Calculated properties

the gas-phase dissociative electron attachment e⁻ + Cr(acac)3 → Cr(acac)2⁻ + acac (acac: acetylacetonato) was studied in r²SCAN-D4//ωB97X-D3(BJ) (remark: not checked against measurements), where its minimum energy thermochemically required for the reaction at 0 K equals 3.13 eV.